Pt$_4$CeP$_2$ in Pnma by DFT (r2SCAN) => sizes of spin moments (with spin-orbit coupling, Ce) 0.84 μB
SnPtSc$_2$ in P4/mmm by DFT (r2SCAN) => interband ε2 (0.5 eV) 29, interband ε2 (0.75 eV) 33, interband ε2 (1 eV) 29, interband ε2 (1.25 eV) 34, interband ε2 (1.5 eV) 29, interband ε2 (2 eV) 16